{"compound": "clean W(110)", "system": "band of the skeletal bend at C bonded to Mo and O (mixed with the skeletal bend at Mo bonded to five C and four W; 4 modes per cell) at the reacting site after the step Mo(CO)6 → Mo(CO)5* + CO*, A_cell = 1.1 nm²", "method": "r2SCAN+rVV10", "remark": "the product may have lower forms", "share of the named motion in the band [%]": 38}
{"compound": "amorphous phase of In-Ga-Zn-O with 3:2:1 cation stoichiometry", "system": "O atom (neighbours In at 2.06 Å (which has 4 O), In at 2.21 Å (5 O), In at 2.21 Å (6 O), In at 2.37 Å (6 O); 2.76 Å from the defect) at an O vacancy (charge +2; the missing O was bonded to 4 In; nearest metals In at 2.2 Å, In at 2.4 Å, In at 2.5 Å, In at 2.5 Å and In at 3.0 Å), convolved with a 1 eV broadening function, energies calibrated on the observed peak of ZnO", "method": "r2SCAN with half a core hole", "remark": "not checked against measurements; a learned potential made the glass", "peak cross-section of the O K-edge absorption (1st of 3 peaks) [Mb]": 1.01, "peak cross-section of the O K-edge absorption (2nd of 3 peaks) [Mb]": 1.03, "peak cross-section of the O K-edge absorption (3rd of 3 peaks) [Mb]": 0.44}
{"compound": "water-induced Ti–N bond breaking at an oxidized titanium nitride surface under aqueous conditions (cluster model: TiF3-NHTi(OH)3)", "system": "hydrolysis in pure water, 3 additional explicit water molecules", "method": "LC-ωPBE-D3(BJ)/SMD//B3LYP-D4", "remark": "this method missed its lab check; the change with temperature is unreliable; the metal has fewer neighbors than in many solids, so may react far more easily than its film; the metal may hold too few waters; ωB97M-V's barriers on metals are below measured ones; forms with a further bridge, which can be much lower, were left out", "log10 of the Eyring rate per bond in s⁻¹ (80 °C, in pure water)": 8.1, "log10 of the Eyring rate per bond in s⁻¹ (160 °C, in pure water)": 9.1}
{"compound": "NiCl2(10-14) plus one NiCl2 unit", "system": "reaction Ni(Me2amd)* + Cl* + H(Me2amd)(g) → Ni(Me2amd)2* + HCl(g) (Me2amd = N,N'-dimethylacetamidinate) at the added Ni atom (originally bonded to 4 Cl), A = 1.44 nm² per surface cell", "method": "r2SCAN+rVV10", "remark": "not checked against measurements; another spin state is close in energy", "reaction energy of the ligand's uptake [eV]": -0.08}
{"compound": "(111) facet of In2O3 in the bixbyite structure, hydroxylated to 3.4 bridging OH per nm²", "system": "surface In atom (bonded to 5 O; 1.5 Å below the adsorbate-free surface's top heavy atom) beside the adsorbed product of the step O-H* + GaMe3 → O-GaMe2* + CH4, adsorbate coverage of 0.56 per nm²", "method": "HSE06 ΔSCF on r2SCAN+rVV10 geometries", "remark": "its lab check passed, but had no case like this; its calibration, in a metal, may not carry over; the product may have lower forms", "core-level In 3d5/2 binding energy (from the vacuum level of the adsorbate-free surface, calibrated to one measured line) [eV]": 448.81}
{"compound": "diamond (carbon)", "system": "substitutional O, overall spin moment 0 μB when the defect charge is 0, 1 μB when it is -1", "method": "DD-r2SCAN", "remark": "the spin is unsure; may be a broken-symmetry spin state; such values missed their lab check", "emission width at 0 K (electron capture at charge 0) [eV]": 0.12, "emission width at 0 K (hole capture at charge -1) [eV]": 0.30}
{"compound": "reaction H2O* + O* → 2 OH* on Al/Co-terminated CoAl(110) precovered with 6.6 AlCl per nm²", "system": "lateral cell area: 0.91 nm²", "method": "r2SCAN+rVV10//rev-vdW-DF2", "remark": "the same calculation in rev-vdW-DF2 missed its lab check on clean surfaces' barriers; the slab's lower magnetic state isn't used", "reverse activation barrier from the separately adsorbed products [eV]": 0.85, "energy of the transition state less that on the clean surface, both relative to the gas [eV]": 0.57}
{"compound": "α-gallium nitride", "system": "Ga-site Ge neighboring an interstitial F atom, charge 0, Cs symmetry, local vibrational mode: the 7th highest of 8 found about its light atoms, in a phonon gap", "method": "r2SCAN", "remark": "its lab check passed, but had no case like this; further local modes may be missing", "harmonic wavenumber [cm-1]": 396}
{"compound": "the transition state of the gas-phase reaction Hf(CH3O)(MeCp)2(CH3) + HOSiH2OSiH2OH → Hf(OSiH2OSiH2OH)(CH3O)(MeCp)(CH3) + MeCpH", "system": "singlet path, step 2 of 2; path: direct proton transfer from the second OH; second reactant: a molecular model of a pair of neighbouring silanols; surface modeled: silica; MeCpH: 1-methylcyclopentadiene", "method": "ωB97X-D3(BJ)", "magnitude of the imaginary frequency [cm-1]": 964, "Hf-O distance (additional bond between the two reactants) [Å]": 2.25, "Hf-O Mayer bond order (additional bond between the two reactants)": 0.46, "total Hirshfeld charge on the first reactant's atoms [e]": 0.19}
{"compound": "w-aluminum nitride", "system": "Al-site Sc neighboring Al-site Ti, charge -1, spin 1, about Cs symmetry, nucleus: Al with 4 N at 1.85 to 1.92 Å, 3.27 Å from the atom with the most spin, mean of 2 alike", "method": "DD-PBE0 on HSE06 geometries", "quadrupole coupling eQVzz/h of ²⁷Al [MHz]": -4.79, "net spin on the atom (in its Voronoi cell) [electrons]": 0.005}
{"compound": "an extra Cl atom in amorphous Ru70Ta30", "system": "mean over cells, most stable site half filled in equilibrium with ideal Cl2 gas", "method": "r2SCAN", "remark": "not checked against measurements; a most stable site has a host atom moved to another place, and a lower one may have been missed; a learned potential made the glass", "log10 of the gas pressure in bar (25 °C)": 41.9, "log10 of the gas pressure in bar (100 °C)": 35.3, "log10 of the gas pressure in bar (400 °C)": 23.6}
{"compound": "amorphous phase of In-Ga-Zn-O with 1:3:2 cation stoichiometry", "system": "O atom (bonded to 2 Ga and 1 Zn; 3.56 Å from the defect) at an O vacancy holding one H (charge +1; as H on metal; the missing O was bonded to 3 Ga; nearest metals Ga at 1.8 Å, Ga at 1.8 Å, Ga at 3.3 Å, Ga at 3.4 Å and Ga at 3.4 Å)", "method": "LAK on r2SCAN geometries", "remark": "such values missed their lab check; a learned potential made the glass", "quadrupole coupling C_Q of ¹⁷O [MHz]": 3.81}
{"compound": "amorphous InGaZnO4 of low density (5.24 g/cm³)", "system": "H atom (neighbours Ga at 1.64 Å (which has 4 O), Zn at 1.82 Å (3 O); nearest O at 2.73 and 2.80 Å) at an O vacancy holding two H (charge 0; as two H on metals; the missing O was bonded to 1 In, 1 Ga and 1 Zn; nearest metals Ga at 1.7 Å, Zn at 2.0 Å, In at 2.6 Å, Zn at 3.0 Å and In at 3.6 Å)", "method": "HSE06 on r2SCAN geometries", "remark": "such values missed their lab check, which had only other elements; a learned potential made the glass; includes a lasting rearrangement of the glass", "quadrupole coupling C_Q of ²H [MHz]": 0.072, "field-gradient asymmetry η": 0.25}
{"compound": "amorphous Ga-Zn oxide (Ga:Zn = 1:2)", "system": "Zn atom (bonded to 5 O; to 4 O without the defect; 2.45 Å from the defect) at interstitial H (charge -1; as a hydroxyl; nearest metals Zn at 2.4 Å, Zn at 2.4 Å, Zn at 2.7 Å, Zn at 2.9 Å and Ga at 3.3 Å)", "method": "HSE06 on r2SCAN geometries", "remark": "such values missed their lab check; a learned potential made the glass; metals trap two of the electrons, and in HSE06 such forms are almost never as stable as charge +1; includes a lasting rearrangement of the glass; the sign means little, as η is near 1", "quadrupole coupling C_Q of ⁶⁷Zn [MHz]": -17.8}
{"compound": "HCOOH* dissociation to COOH* + H* on (CH3)3CN/Mo(110) with 2.9 (CH3)3CN species/nm²", "system": "lateral cell area: 1.75 nm²", "method": "RPBE//rev-vdW-DF2", "remark": "the clean surface's cell may differ in width", "energy of the transition state less that on the clean surface, both relative to the gas [eV]": 0.51}
{"compound": "a-Ga-Zn-O (cation ratio Ga:Zn = 1:5)", "system": "O atom (bonded to 1 Ga and 2 Zn; to 1 Ga and 3 Zn without the defect; 2.64 Å from the defect) at an O vacancy holding one H (charge -1; as H on metal; the missing O was bonded to 4 Zn; nearest metals Zn at 1.6 Å, Zn at 1.8 Å, Zn at 2.1 Å, Zn at 2.3 Å and Zn at 3.1 Å)", "method": "r2SCAN", "remark": "such values missed their lab check; a learned potential made the glass; it may ionize in a larger cell; metals trap two of the electrons, and in HSE06 such forms are almost never as stable as charge +1", "quadrupole coupling C_Q of ¹⁷O [MHz]": 4.66, "field-gradient asymmetry η": 0.33}
{"compound": "HfSiO4", "space_group": "I41/amd", "system": "La on Hf's site, charge +1, spin 1, about C1 symmetry, nucleus: Hf with 8 O at 2.04 to 2.29 Å, 2.08 Å from the atom with the most spin, mean of 2 alike", "method": "HSE06", "remark": "the defect's images may have set the spin's place; the isotropic part lacks core polarization", "principal ¹⁷⁷Hf hyperfine value (smallest in size) [MHz]": -8.40, "principal ¹⁷⁷Hf hyperfine value (middle in size) [MHz]": -8.87, "principal ¹⁷⁷Hf hyperfine value (largest in size) [MHz]": -9.53}
{"compound": "GaSb (F-43m) at a substitutional C doping level of 2.7×10²⁰ cm⁻³ (Ga-site dopant fraction x = 1.56%)", "system": "periodic impurity array (q = 0), undoped r2SCAN+rVV10 latt. params., w/o SOC", "method": "r2SCAN", "remark": "not checked against measurements", "calculated mean energy of the impurity band in the gap (above the valence band edge) [eV]": 0.39, "calculated bottom of the impurity band in the gap (above the valence band edge) [eV]": 0.00, "calculated top of the impurity band in the gap (above the valence band edge) [eV]": 0.52, "filling of the impurity band in the gap [%]": 50, "share on C of the impurity band in the gap [%]": 12, "share on C's neighbors of the impurity band in the gap [%]": 35}
{"compound": "the aqueous oxidation of the Si-H bond of SiH(SiH3)2-H (a cluster model of silicon) by H2O2", "system": "no further explicit waters, etchant at 1 mol/L, one-step oxidation", "method": "r2SCAN-D4/SMD//B3LYP-D4", "remark": "this method missed its lab check; the change with temperature is unreliable; another saddle is lower in this method", "log10 of the Eyring rate per bond in s⁻¹ (80 °C, 1 mol/L of etchant)": -10.4}
{"compound": "monoclinic (P21/c) HfO2 with La on 3.12% of the cation sites and H on 1.56% of the anion sites", "system": "stress-free, one quasi-random Hf31LaO63H cell", "method": "r2SCAN+rVV10", "mean Born effective charge of La [e]": 4.18, "mean Born effective charge of Hf [e]": 5.13, "mean Born effective charge of O [e]": -2.58, "mean Born effective charge of H [e]": -0.92}
{"compound": "the reaction Rh(CH2CHCH2)3* + O* → Rh(CH2CHCH2)2(CH2CHCH)* + OH* on Rh(100)", "method": "harmonic transition-state theory on optB88-vdW//rev-vdW-DF2", "remark": "the same calculation in rev-vdW-DF2 missed its lab check on barriers; a bond is so stretched that an adsorbate may be little more than its pieces; the barrier may be far too high, as the path may not begin at the reactant's lowest pose", "log10 of the forward rate constant in s⁻¹ (200 °C, per site at unit coverages)": 3.5, "log10 of the forward rate constant in s⁻¹ (300 °C, per site at unit coverages)": 5.0, "log10 of the forward rate constant in s⁻¹ (400 °C, per site at unit coverages)": 6.1, "log10 of the backward rate constant in s⁻¹ (300 °C, per site at unit coverages)": 0.9}
{"compound": "ferroelectric lithium niobate", "system": "Nb-site Sn", "method": "DD-RSH-CAM", "remark": "the carriers may be the host's own; a charge may not be stable; a further charge may be stable; this method missed its lab check", "highest stable charge [e]": 3}
{"compound": "CH3OH* → CH2OH* + H* on Ru(10-15) precovered with 1.2 dmbd nm⁻²", "system": "1.69 nm² cell, dmbd: 2,3-dimethylbutadiene", "method": "rev-vdW-DF2", "remark": "this method missed its lab check on clean surfaces' barriers", "activation barrier from the adsorbed reactant [eV]": 0.36, "reverse activation barrier from the separately adsorbed products [eV]": 0.90}
{"compound": "amorphous In-Ga oxide (In:Ga = 1:2)", "system": "O atom (bonded to 2 In and 1 Ga; 3.03 Å from the defect) at an O vacancy holding two H (charge 0; as two H on metals; the missing O was bonded to 2 In and 1 Ga; nearest metals Ga at 1.9 Å, Ga at 2.7 Å, In at 2.9 Å, Ga at 3.2 Å and In at 3.3 Å)", "method": "r2SCAN", "remark": "such values missed their lab check; a learned potential made the glass", "quadrupole coupling C_Q of ¹⁷O [MHz]": 6.02, "field-gradient asymmetry η": 0.30}
{"compound": "the reaction Pt(CH2CHCH2)2* → Pt(CH2CHCH2)* + CH2CHCH2* on Si-terminated PtSi(011) (axes b < a < c) precovered with 5.7 I per nm²", "system": "1.58 nm² cell", "method": "r2SCAN+rVV10//rev-vdW-DF2", "remark": "the same calculation in rev-vdW-DF2 missed its lab check on clean surfaces' barriers; the layer rearranges into a higher form than its reference, and a lower one may exist", "energy of the transition state relative to the gas-phase reactant [eV]": -0.55, "energy of the transition state less that on the clean surface, both relative to the gas [eV]": 3.33}
{"compound": "Si0.5Ge0.5(100)(2×1) with one H per dimer atom", "system": "etch step H2O2(g) → H2O (near the surface, with no covalent bond to it) + O (on the site's own Ge and its neighbour Si), with the surface's Ge-Si (the named bond) parted (the first reaction of H2O2 near the Ge-Si dimer bond of (*Si)2(*SiH)GeH), near the site: one Si atom starts bonded to H at 1.49, Ge at 2.38, Ge at 2.39, Ge at 2.44 Å, 1.22 nm² cell", "method": "RPBE//r2SCAN+rVV10", "remark": "r2SCAN+rVV10 missed its lab check on barriers; another bond may react more easily; one random arrangement of the alloy", "activation barrier (from the adsorbed state) [eV]": 0.65, "transition-state energy (relative to the separated reactants) [eV]": 0.75, "reverse barrier [eV]": 4.66, "overall barrier (largest rise from any state to a later one) [eV]": 0.75}
{"compound": "BAs (F-43m) with 3.12% of the B atoms replaced by Mg (1.1×10²¹ cm⁻³)", "system": "regularly spaced neutral dopants, constrained to the pristine r2SCAN cell, no SO coupling", "method": "TASK on r2SCAN geometries", "remark": "the same calculation in HSE06 missed its lab check; the mass is rough, as the band is strongly mixed", "optical effective mass of the holes [m_e]": 0.357, "unscreened plasma energy [eV]": 2.10}
{"compound": "interstitial-type H defect near the interface of an orthorhombic Hf0.5Zr0.5O2(100) layer on non-crystalline SiO2", "system": "1.8 Å into the amorphous SiO2 from interface 1, bonded to 1 O at charge +1, bonded to 1 Si at charge -1, Fermi level at the VBM of orthorhombic Hf0.5Zr0.5O2, against H2 molecules", "method": "HSE06", "remark": "one site in one model; not checked against measurements", "formation energy (charge +1) [eV]": -3.39, "formation energy (charge -1) [eV]": 4.00}
{"compound": "La_Al point defect close to the interface of amorphous Al2O3 on amorphous InGa3Zn2O8", "system": "0.4 Å from interface 1 in a-InGa3Zn2O8, coordinated by 5 O", "method": "HSE06", "remark": "one site in one model", "net spin moment (charge state +2) [μB]": 0.00, "length of the La atom's shortest bond, to O (charge state +2) [Å]": 2.230, "intrinsic atomic orbital (IAO) charge of the La atom (charge state +2) [e]": 1.18}
{"compound": "amorphous Al2O3/amorphous InGaZn4O7 heterostructure", "system": "In atom (bonded to 5 O at 2.06 to 2.19 Å; 2.3 Å from the defect's centre; 2.1 Å into the amorphous InGaZn4O7 from the interface) at an O vacancy (charge 0; 1.4 Å into the amorphous InGaZn4O7 from the interface) in a stack", "method": "HSE06 ΔSCF", "remark": "atoms' shifts narrowly missed their lab check; one small model of the interface", "core-level In 3d binding-energy shift (relative to the mean line inside the amorphous InGaZn4O7 without the defect) [eV]": -0.22}
{"compound": "H-terminated Ge(001)-(2×1)", "system": "reaction Cl(g) + H* → HCl(g) (abstraction by a radical) at a surface Ge atom, lateral cell area of 2.56 nm²", "method": "r2SCAN+rVV10", "remark": "this method missed its lab check on barriers; no saddle was found; the barrier from the intact adsorbed state is unknown; the path is probably at a poor site", "activation barrier (from the start of the path) [eV]": 0.00, "overall barrier (largest rise from any state to a later one, desorption included) [eV]": 0.24}
{"compound": "(010)-oriented monoclinic HfO2 between two (001)-oriented TiN electrodes", "system": "N atom (bonded to 4 Ti at 1.97 to 2.23 Å and 1 La at 2.36 Å; bonded to the added La; in the electrode's outer plane) at La on Ti's site (1.0 Å outside the electrode's outer plane) in a stack", "method": "r2SCAN", "remark": "one small model of the interface; the stack has a lower, rebuilt form; includes a wider rearrangement of the stack", "Bader charge of N (ground state) [e]": -1.69}